Crystal & Space group & Method & Energy relative to the composition-weighted average of KAuCl2 and KAuI2 in their R-3m forms [meV per atom] \\
\hline
KAuICl & Cm & optB88-vdW & -0.273 \\